First-principles data

## rhombohedral Ag$_2$GaAl$_4$(11$\bar{2}$0) surface (space group R$\bar{3}$m, No. 166), 4.5 Å film
SevenNet-0 (machine-learned potential) results
surface energy σ: 0.77 J/m²

## tetragonal MgScZr$_2$(110) surface (space group P4mm, No. 99), 4.5 Å film
HSE06 results
remark: doubtful: it includes the strain energy of another functional's geometry
surface energy σ: 1.26 J/m²

## monoclinic CrPtNi$_3$(100) surface (space group C2/m, No. 12), 12.7 Å film
r²SCAN results
surface energy σ: 2.24 J/m²

## trigonal Ni$_2$CuIn$_2$(11$\bar{2}$0) surface (space group P3m1, No. 156), 4.2 Å film
r²SCAN+rVV10 results
surface energy σ: 1.31 J/m²

## trigonal BaAl$_2$Ti$_2$O$_8$(10$\bar{1}$1) surface (space group P$\bar{3}$, No. 147), 12.3 Å film
SevenNet-l3i5 (machine-learned potential) results
surface energy σ: 0.74 J/m²

## Ni3Te2Se4 (space group C2/m), (110) surface, 10.8 Å film
HSEsol results
remark: doubtful: it includes the strain energy of another functional's geometry
surface energy σ: 0.83 J/m²

## tetragonal PdIn$_4$(001) surface (space group P4/nbm, No. 125), 17.4 Å film
LDA results
remark: doubtful: it includes the strain energy of another functional's geometry
surface energy σ: 0.59 J/m²

## trigonal Co$_5$Pd(10$\bar{1}$0) surface (space group P$\bar{3}$m1, No. 164), 4.4 Å film
r²SCAN results
surface energy σ: 2.23 J/m²

## tetragonal PdPb$_2$(100) surface (space group I4/mcm, No. 140), 17.2 Å film
rev-vdW-DF2 results
remark: doubtful: it includes the strain energy of another functional's geometry
surface energy σ: 0.65 J/m²

## tetragonal VMoTaO$_6$(101) surface (space group P$\bar{4}$2$_1$m, No. 113), 8.3 Å film
PBEsol results
surface energy σ: 1.66 J/m²

## monoclinic Cd$_6$SSe$_4$Te(100) surface (space group C2, No. 5), 19.4 Å film
HSE06 results
surface energy σ: 0.31 J/m²

## orthorhombic ordered Zr$_{0.6}$Ti$_{0.4}$N(010) surface (space group Immm, No. 71), 8.9 Å film
LDA results
remark: doubtful: it includes the strain energy of another functional's geometry
surface energy σ: 1.77 J/m²

## Ti4CN3 (space group P2/c), (010) surface, 12.0 Å film
r²SCAN results
surface energy σ: 2.97 J/m²

## cubic CsVCl$_6$(110) surface (space group F$\bar{4}$3m, No. 216), 7.1 Å film
PBEsol results
surface energy σ: 0.04 J/m²

## beta-LAH(001) surface, 13.0 Å film
HSE06 results
surface energy σ: 0.13 J/m²

## tetragonal ordered MgS$_{0.5}$Te$_{0.5}$(110) surface (space group I$\bar{4}$2d, No. 122), 8.6 Å film
HSE06 results
surface energy σ: 0.44 J/m²